First-principles data

[HSE06 ΔSCF on r2SCAN+rVV10 geometries] hydroxyl-covered m-HfO2(-111) with terminal OH at 2.3/nm², bridging OH at 2.3/nm² and H2O at 2.3/nm², surface Hf atom (bonded to 7 O, and to F of the adsorbate; 2.4 Å below the adsorbate-free surface's top heavy atom) beside reacted XeF2 (split into Xe (with no bond to the surface) and 2 × F (on Hf)), coverage 0.76 per nm² (remark: its lab check passed, but had no case like this; its calibration, in a metal, may not carry over; other products may be lower; less sure for a transition metal in a compound): binding energy Eb of the hafnium 4f7/2 level with respect to the vacuum level of the surface without adsorbates (calibrated to one measured line) = 21.39 eV